Calculated properties

Formula  Space group  System  Functional  Remark  Result
NiAs-type titanium monoselenide  -  under biaxial strain of +1% in the (11-20) plane  r²SCAN  -  lowest zone-centre optic mode frequency (negative when imaginary) 165.9 1/cm
Co3CuAl2  P4mm  +1.5% biaxial strain in the (001) plane  GGA-PBEsol  -  mean atomic volume 11.5 Å^3/atom
Pd₂Ca₂Si  Immm  -  GGA-PBEsol  doubtful  DOS within ~0.2 eV of EF 0.499 states/eV per atom
Sn₂Co₂Si  P-3m1  -  r²SCAN  -  calculated energy band gap 0.00 eV